| Crystal | Space group | Case | Method | Remark | Result |
|---|---|---|---|---|---|
| am-In2O3 | - | In atom (neighbours O at 2.06, 2.10, 2.15, 2.17 and 2.18 Å; nearest metal In at 2.93 Å; 2.42 Å from the defect) at an O vacancy (charge +2; the missing O was bonded to 4 In; nearest metals In at 2.4 Å, In at 2.4 Å, In at 2.4 Å, In at 2.5 Å and In at 3.1 Å) | r2SCAN meta-GGA | such values missed their lab check, which had only other elements; a learned potential made the glass; the sign means little, as η is near 1 | indium-115 quadrupolar coupling C_Q -258 MHz; electric-field-gradient (EFG) asymmetry η 0.94 |
| Si-I | - | B on a lattice site next to Pt on a lattice site, M_tot = 1 μ_B at q = 0, M_tot = 0 μ_B at q = -1 | HISS | such barriers missed their lab check, and real ones can be far lower | electron capture barrier from Marcus theory (initial charge state 0) 0.40 eV; Marcus barrier height for hole trapping at the defect with charge -1 1.44 eV |
| elementary step Si3H8(ads) → SiH3SiHSiH3(ads) + H(ads) on PF3-precovered (2.9 nm⁻²) δ-Ni2Si(100) with Ni termination, indexed in the b < a < c setting | - | slab cell with a surface area of 1.05 nm² | rev-vdW-DF2 | the layer rearranges into a higher form than its reference, and a lower one may exist | Si-H bond length in the transition state (breaking bond) 2.20 Å; magnitude of the TS imaginary frequency with the slab atoms held fixed 299 cm⁻¹; net atomic Bader charges summed over the adsorbate in the transition state 0.33 e; ZPE difference between transition state and initial state -0.05 eV |
| short-circuited RuAl(110)/Hf0.5Zr0.5O2(001)/RuAl(110) capacitor with a ferroelectric Pca2_1 film | - | 8 cation planes thick, ordered alloy, CsCl-type RuAl strained to fit the film, abrupt single-domain model, polarization counted from cubic fluorite, with 1 O added for each outermost cation at its top interface, polarized toward the top interface | r²SCAN+rVV10 | not checked against measurements; includes any change in the interface's reconstruction | O insertion energy at the stoichiometric interface (μO from O2 at 0 K, no correction applied) -3.87 eV per O added |
| porous OSG low-k dielectric (SiCOH) with Si:CH3 = 3:2 (represented by Si27C18O45H54) | - | reaction Si-CH3 + CH3OH → Si-OCH3 + CH4 of one molecule with one Si-CH3 bond, single site chosen for a low-energy product: bond length 1.85 Å, Si under attack with 3 O and 1 C neighbors, departing C with 3 H and 1 Si neighbors and angles to the bond of 111°, 111° and 112° | PBE0-D3(BJ) on r²SCAN+rVV10 geometries | barely checked against measurements; the glass is a bond-switching model; probably about 0.2 eV too low, to judge by coupled cluster on molecules | transition state energy ETS (referenced to the free gas and pristine glass) 1.95 eV; transition-state energy above the molecule's lowest state beside the bond 2.37 eV |
| Si-O bond breaking by F⁻(aq) in SiO2 modeled as a SiF3-OSi(OH)3 cluster | - | 2 extra explicit H2O, [etchant] = 1 M, associative pathway | PBE0-D3(BJ)/SMD//B3LYP-D4 | this method missed its lab check; no saddle was found, so a constrained structure stands in for it | ΔG_TS1 relative to the sum of the isolated reactants (Si–F bond making, T = 25 °C) 1.7 kJ mol⁻¹ |
| CdSe | F-43m | [100] tensile deformation with full transverse and shear relaxation | r2SCAN meta-GGA | past the first instability in r2SCAN | length of the most stretched Cd–Se bond at 42.5% tensile strain 2.903 Å; length of the most stretched Cd–Se bond at 45% tensile strain 2.926 Å; length of the most stretched Cd–Se bond at 47.5% tensile strain 2.944 Å; length of the most stretched Cd–Se bond at 50% tensile strain 2.961 Å; length of the most stretched Cd–Se bond at 52.5% tensile strain 2.965 Å |
| gaseous SbClBr2 | - | name: dibromochloroantimony | G0W0@ωB97X-D3(BJ)//ωB97X-D3(BJ) | - | binding energy of the occupied level numbered 1 from the HOMO, degenerate sets counted once 10.2 eV |
| Ir(111) covered by a quarter monolayer of fcc-hollow O in a (2×2) structure | - | band of the C-C stretch of CH bonded to two C and Ru (mixed with the bend of CH bonded to two C and Ru; the 2nd highest in wavenumber of 4 such; 5 modes per cell) at the reacting site after the step Ru(EtCp)2 → C14H17Ru* + H* (Ru(EtCp)2 dissociates at a C-H bond of an ethyl's CH3), 1.0 nm² per periodic cell | DFT (PBEsol) | the product may have lower forms | mean bond length ⟨r⟩ of the stretching bonds 1.434 Å |
| H3O⁺-assisted aqueous hydrolysis of the Hf-O bond in the Hf silicate cluster HfF3-OSi(OH)3 | - | hydrolytic pathway, 1 M etchant, 3 added explicit waters | ωB97M-V/C-PCM//B3LYP-D4 | this method missed its lab check; includes the metal's uptake of water; the metal may hold too few waters; forms with a further bridge, which can be much lower, were left out | ΔG(separated reactants → TS) at 25 °C for Hf–O rupture -85.8 kJ mol⁻¹ |
| bixbyite La2O3 | - | Pd in an interstitial position, growth conditions chosen to minimise the dopant's formation energy, Pd chemical potential 0 eV referenced to the element | r²SCAN with HSE06 band edges | a lower state may be missing; the guest may have taken a host atom's site; not checked against measurements | formation energy at the VBM for charge state -2 10.45 eV |
| the reaction Co(iPr-dad)2* → Co(iPr-dad)* + iPr-dad* on Co/Si-terminated CoSi2(110) | - | iPr-dad: 1,4-diisopropyl-1,4-diazabutadiene | r²SCAN+rVV10//rev-vdW-DF2 | the same calculation in rev-vdW-DF2 missed its lab check | activation energy from the adsorbed reactant 0.04 eV; ETS − E(gas-phase reactant) -1.70 eV |
| the reaction Ru(C2H5)Cp(CO)2* + H* → RuCp(CO)2* + C2H6* on Ru(10-15) precovered with 11.8 H per nm² | - | 1.69 nm² cell | r²SCAN+rVV10//rev-vdW-DF2 | the same calculation in rev-vdW-DF2 missed its lab check on clean surfaces' barriers | activation energy Ea (reference: reactants adsorbed separately) 1.40 eV |
| amorphous In-Zn oxide (In:Zn = 1:5) | - | O atom (bonded to 4 Zn; 3.66 Å from the defect) at an O vacancy (charge 0; the missing O was bonded to 1 In and 3 Zn; nearest metals Zn at 1.7 Å, Zn at 1.9 Å, Zn at 2.0 Å, In at 2.6 Å and Zn at 3.1 Å) | r2SCAN meta-GGA | such values missed their lab check; a learned potential made the glass; it may ionize in a larger cell; the sign means little, as η is near 1 | ¹⁷O quadrupolar coupling constant C_Q 2.75 MHz; electric-field-gradient (EFG) asymmetry η 0.95 |
| 2-atom titanium cluster supported on monolayer PtSe2 in the 1T phase | - | lowest-energy structure found, surface reactions included | HSE06+D3(BJ)//r²SCAN+rVV10 | the same calculation in r2SCAN+rVV10 missed its lab check; an atom lies within the surface; it reacts with the surface, and a lower structure may well be missing | energy gain per atom on clustering of isolated adatoms (positive if clustering is favorable) 0.06 eV; binding energy per atom relative to free atoms (positive = bound) 5.55 eV |
| am-InGaZnO4 | - | O atom (bonded to 2 In and 2 Ga; 2.76 Å from the defect) at an O vacancy holding one H (charge -1; as H on metal; the missing O was bonded to 3 In and 1 Zn; nearest metals In at 2.1 Å, In at 2.1 Å, In at 2.4 Å, Zn at 2.4 Å and Zn at 3.0 Å) | LAK on r²SCAN geometries | such values missed their lab check; a learned potential made the glass; it may ionize in a larger cell; metals trap two of the electrons, and in HSE06 such forms are almost never as stable as charge +1 | ¹⁷O quadrupolar coupling constant C_Q 3.02 MHz |
| monoclinic HfO2 | P21/c | Ca on Hf's site next to a vacancy of O, on the O site with 3 Hf neighbours at a mean 2.08 Å, net spin 1 μB at charge -1 and 0 μB at charge -2, in a metastable form at charge -2 | HSE06 + one-dimensional multiphonon theory | such values missed their lab check badly, and real capture can be far faster | electron capture cross-section σn at 300 K via direct multiphonon emission, defect charge q = -1 before capture 7.5e-18 cm²; electron capture cross-section σn at 150 K via direct multiphonon emission, defect charge q = -1 before capture 2.2e-18 cm²; electron capture cross-section σn at 450 K via direct multiphonon emission, defect charge q = -1 before capture 1.2e-17 cm²; electron trapping coefficient at 300 K via direct multiphonon emission, trap charge state -1 prior to capture 7.1e-11 cm³/s; local Arrhenius activation energy of the electron-capture cross-section σn at about 300 K, trap charge -1 before capture 0.04 eV |
| free-standing (110) slab of tetragonal (P42/nmc) Hf0.5Zr0.5O2 with 6 cation layers | - | indexing cell: 3.6 × 3.6 × 5.2 Å, cation order: alternating Hf/Zr planes, H2O coverage: 1 per 26 Å² cell on each face | PBEsol on r²SCAN+rVV10 geometries | the same calculation in r2SCAN+rVV10 missed its lab check; the bare film is only metastable; it may have no barrier to the lower form; only metastable | average adsorption energy E_ads per H2O molecule, referenced to the clean slab (negative if favourable) -1.896 eV |
| C | Fd-3m | Al on C's site next to Be on C's site, charge +1, spin 1, about C3v symmetry, nucleus: C with 3 C at 1.50 to 1.52 Å and 1 Al at 1.96 Å, with the most spin, mean of 3 alike | DD-PBE0 on HSE06 geometries | - | ¹³C isotropic hyperfine parameter a_iso 32.3 MHz; dipolar part of the ¹³C hyperfine interaction, (A∥ − A_iso)/2 18.0 MHz; net unpaired spin inside the atomic Voronoi polyhedron 0.308 electrons |
| the reaction Ti(N(CH3)2)2Cl2* → Ti(CH3NCH2)(N(CH3)2)Cl2* + H* on Si/Ti-terminated Ti5Si3(0001) | - | - | rev-vdW-DF2 | this method puts whole depositions too far uphill; the program warned about an electronic state | ΔEr (each adsorbed species calculated separately) -1.22 eV |
| gas-phase complex formed between ZrCl4 and (CH3)3CNH2 before protolysis releases HCl and leaves Zr((CH3)3CNH)Cl3 | - | calculated as a singlet | r²SCAN-D4//ωB97X-D3(BJ) | not checked against measurements | H_rel (298 K, separated reactants as zero) -90.1 kJ mol⁻¹ |
| amorphous In-Zn oxide (In:Zn = 1:1) | - | In atom (bonded to 5 O; 2.63 Å from the defect) at interstitial H (charge +1; as a hydroxyl; nearest metals Zn at 2.5 Å, In at 2.6 Å, In at 2.6 Å, In at 2.7 Å and In at 3.1 Å) | r2SCAN meta-GGA | such values missed their lab check, which had only other elements; a learned potential made the glass; includes a lasting rearrangement of the glass | indium-115 quadrupolar coupling C_Q 294 MHz; electric-field-gradient (EFG) asymmetry η 0.86 |
| thermal ALD of ZrAl3 on Al-terminated D023-ZrAl3(110) from ZrCpCl3, then Al(CH3)3 | - | doses: 10 Pa for 2 s then 100 Pa for 10 s, with 5 s purges | a mean-field microkinetic model on rev-vdW-DF2 (worse than guessing on published processes) | this model missed its lab check; the model has no sink for the precursor's carbon, so any that stays limits growth; the cycles deposit an excess of the co-reactant's metal, with solid C favoured; the co-reactant alone keeps depositing its own metal | net number of Al atoms deposited per unit area per cycle at 400 °C 6.0 atoms/nm²; net number of Zr atoms deposited per unit area per cycle at 400 °C 0.0064 atoms/nm² |
| SiO2 on Si(110) | - | Si atom (bonded to 1 F at 1.59 Å, 2 O at 1.60 to 1.61 Å and 1 Si at 2.32 Å; bonded to the added F; 1.3 Å into the amorphous SiO2 from the interface) at a Si dangling bond (backed by two O and one Si) with added F (charge 0; 1.7 Å into the amorphous SiO2 from the interface) in a stack | r²SCAN ΔSCF on HSE06 geometries | atoms' shifts narrowly missed their lab check; one small model of the interface; the frozen core made Si's shifts 12% too large in test molecules | Si 2p binding energy shift with respect to the same atom without the defect 0.84 eV |
| monoclinic ZrO2 | P2_1/c | Zr-site Nb, M_tot = 0 μ_B at q = +1, M_tot = 1 μ_B at q = 0 | DD-r²SCAN | the host also self-traps holes; such values missed their lab check | emission bandwidth at 0 K for hole capture by a center of charge 0 0.58 eV |
| short-circuited W(110)/Hf0.5Zr0.5O2(001)/W(110) capacitor with a polar Pca2_1 film | - | 8 cation planes thick, ordered alloy, bcc W strained to fit the film, abrupt single-domain model, polarization counted from cubic fluorite, with Ti in place of the metal of the electrode's first plane at its top interface, polarized away from the top interface, at the interface that the polarization points toward | r²SCAN+rVV10 | not checked against measurements | interlayer spacing between the last cation layer of the film and the first electrode layer 2.54 Å; first-layer buckling of the electrode 0.34 Å; net Bader charge on the half of the electrode adjacent to the interface -0.25 e/nm²; mean Bader charge on the outermost oxygen atoms of the film -1.26 e; largest outward offset of the film's O from its terminal cation layer 0.87 Å |
| ZrB2 | P6/mmm | Au diffusion by exchange with a vacancy, replacing zirconium, with a zirconium-site vacancy as its partner | r2SCAN meta-GGA | - | net atomic charge of Au from Bader analysis, lowest-energy state -0.25 e; μ(Au) in the lowest-energy state 0 μB; defect relaxation volume in the ground state -0.4 Å^3; shortest Au-B distance in the lowest-energy state 2.21 Å; shortest Au-Zr distance in the lowest-energy state 2.82 Å |
| β-Ga2O3 | C2/m | In on Ga's site next to Si on Ga's site, charge +1, at a 6-fold site of Ga and a 4-fold site of Ga, C1 symmetry | PBEsol at r²SCAN's lattice | - | interatomic distance d_Si–O from the defect Si, averaged over 4 adjacent O atoms 1.657 Å |
| reaction WBr5(g) + 5/2 CH3OH(g) → W(s) + 5/2 HCHO(g) + 5 HBr(g) | - | - | optB88-vdW//rev-vdW-DF2 | this method missed its lab check, putting depositions too far uphill | ΔEel for the reaction 4.08 eV; ΔG_rxn (200 °C, each gas at 1 bar) 0.82 eV; ΔG_rxn (300 °C, each gas at 1 bar) 0.30 eV; ΔG_rxn (400 °C, each gas at 1 bar) -0.22 eV |
| bixbyite Y2O3 | - | Y-site Al next to Y-site Si, charge 0, spin 1/2, on the Y site with 6 O at a mean 2.28 Å and the Y site with 6 O at a mean 2.28 Å, about C1 symmetry, nucleus: Si with 4 O at 1.66 to 1.69 Å, part of the defect, 3.81 Å from the atom with the most spin | PBEsol on HSE06 geometries | this charge is never the stable one; the isotropic part lacks core polarization | isotropic ²⁹Si hyperfine parameter A_iso -22.9 MHz; anisotropic ²⁹Si hyperfine constant b (A∥ = a + 2b) -0.57 MHz |
| amorphous mixed oxide of indium, gallium and zinc in the atomic proportions 3:1:1 | - | O atom (bonded to 1 In, 2 Ga and 1 Zn; 3.35 Å from the defect) at an O vacancy (charge +2; the missing O was bonded to 1 In, 1 Ga and 1 Zn; nearest metals In at 2.1 Å, Ga at 2.1 Å, Zn at 2.4 Å, In at 3.2 Å and Ga at 3.3 Å) | r2SCAN meta-GGA | such values missed their lab check; a learned potential made the glass; the sign means little, as η is near 1 | ¹⁷O quadrupolar coupling constant C_Q 1.91 MHz; electric-field-gradient (EFG) asymmetry η 0.95 |
| (111)-oriented TiN with one NH on every N site of the next growth layer | - | surface N atom (bonded to H and 3 Ti, and to Hf of the adsorbate; donating an H bond to I; 0.1 Å above the adsorbate-free surface's top heavy atom; one of 3 alike) beside intact adsorbed HfI4, surface coverage 1.08 nm⁻² | PBEsol ΔSCF on r²SCAN+rVV10 geometries | its lab check passed, but had no case like this; an idealized termination | binding energy of the N 1s photoemission line (zero at the Fermi level, calibrated using one measured line) 397.01 eV; N 1s core-level shift with respect to the substrate line -0.42 eV |